MnFe3CoPd2Ni in C2/m by PBEsol (remark: doubtful: the cell and its end members may not have kept one structure) → energy of mixing from Fe4CoPd2Ni and Mn4CoPd2Ni in the I4/mmm structure 29.60 meV/atom
NiPd₂CoFe₂Mn₂ in #69 by r2SCAN (remark: doubtful: it includes the strain energy of another functional's geometry) → energy of mixing from Fe4CoPd2Ni and Mn4CoPd2Ni in the I4/mmm structure 77.72 meV/atom